Rb4ThMo4O16 (space group C2/c, monoclinic), F incorporated on the O sublattice (F_O), frac. coords [0.18, 0.29, 0.08], Wyckoff symbol 8f / r2SCAN with HSE06 band edges / number of unpaired electrons in the +1 charge state: 0.00 / number of unpaired electrons in the 0 charge state: 1